Simulation summary

| Compound | Symmetry | System | Method | Remark | Result |
|---|---|---|---|---|---|
| (11-20)-oriented ordered Cd0.25Zn0.75S surface | R3m | 9.6 Å thick film | LDA | - | electron affinity 4.14 eV |
| Ti2VMoC4 | R3m | Ti-site Nb (site 1 of 2), 1 out of 8 | PBEsol | doubtful: the cells may differ in a second way, such as a distortion that only some of them made, so their differences needn't come from the stated change | substitution energy 0.41 eV |
| Rh5Cu | C2/m | (110) surface, 6.8 Å film | PBEsol | - | surface energy 2.81 J/m² |
| ZrTaC2 | P4/nmm | - | HISS | - | density of states within about 0.2 eV of the Fermi level 0.177 states/eV per atom |
| AgCuIn2Te4 | I-42m | - | r2SCANh | - | calculated band gap 0.69 eV |
| ScTl5S4 | C2/m | sheet, number of layers: 1 | TASK | - | calculated smallest direct gap 2.632 eV |
| In5Ga3Te8 | I4/mmm | neutral In-on-Te antisite (next to 1 Ga and 5 In), 32-atom cell, from the pure elements | PET-OMat-S (machine-learned potential) | - | formation energy 0.86 eV |
| ZrNb2MoS8 | Imm2 | neutral S vacancy (site 4 of 4), calculated in a cell of 24 atoms | rVV10 | - | mean outward shift of the defect site's first shell of neighbours 0.147 Å; largest shift of a host atom 0.371 Å |
| AgZnGaTe3 | Cm | (010) surface, 10.8 Å film | HSE06 | - | surface energy 0.22 J/m² |
| (100)-oriented InGaNSb surface | Pmn2_1 | 9.6 Å thick film | MACE-MPA-0 (machine-learned potential) | - | surface energy 0.27 J/m² |
| ordered Sn0.125Ge0.25Si0.625 | Pmm2 | Ge-site As (site 2 of 2), 1 out of 8 | r2SCAN | - | lattice constant a 3.976 Å; lattice constant b 3.992 Å; lattice constant c 11.26 Å; mean distance from the doped site to its 4 nearest neighbours 2.455 Å; change in volume per atom -0.207 % |
| (010)-oriented Sr2MgSb2 surface | Cmc2_1 | 8.8 Å thick film | PET-MAD-S 1.6 (machine-learned potential) | - | surface energy 0.66 J/m² |